DFT-PBE run on ordered Sb2S0.5SeTe1.5, As dopant on a Se site (6-fold site) in a sheet, on 1 of 4 sublattice sites (remark: doubtful) finished: work function φ = 5.11 eV